| Compound | System | Functional | Remark | Result |
|---|---|---|---|---|
| amorphous HfO2 with 6.7 OH per nm² | reaction O-H* + Hf(NMe2)4 → O-Hf(NMe2)3* + HNMe2 (Hf(NMe2)4 = tetrakis(dimethylamido)hafnium) at a full inhibitor layer of 1,2,4-triazole (bound by triazole + OH* → C2H2N3* + H2O; 4.2 per nm²), less one molecule per cell,, 1.19 nm² cell, gas at 10 Pa | transition-state theory on HSE06-D3(BJ)//r2SCAN+rVV10 | not checked against measurements; one patch of a glass that a learned potential made; the top may be a constrained point on the way into the layer; with estimated vibrations | Arrhenius activation energy of the reaction from the adsorbed state at 250 °C 0.71 eV; log10 k_fwd (k_fwd in s⁻¹, adsorbed reactant) at 250 °C 6.3 |
| a-SiO2 with a surface OH coverage of 4.1 per nm² | reaction O-[C5H10F3Si]* + HfCl4 → O-HfCl3* + [C5H10F3Si]Cl at a full inhibitor layer of (dimethylamino)dimethyl(3,3,3-trifluoropropyl)silane (bound by SiMe2(C2H4CF3)(NMe2) + H* → SiC5H10F3* + C2H7N; 2.1 per nm²), less one molecule per cell,, simulation cell cross-section 1.45 nm² | optB88-vdW//r2SCAN+rVV10 | not checked against measurements; one patch of a glass that a learned potential made; the slab has a lower form | TS energy relative to separated reactants 0.25 eV; activation barrier from the adsorbed state 1.25 eV; energy of the adsorbed products relative to the separated reactants -0.89 eV; reaction energy including product desorption, relative to the separated reactants 0.02 eV |